Formula  Space group  Method  Width of hyperbolic range [eV]  Mean interband ε2 from 800 to 2500 nm
orthorhombic Mg3Pd  Pnma, no. 62  r2SCAN  0.00  46
tetragonal Fe4CoGa  P4/mmm, no. 123  r2SCAN  0.00  34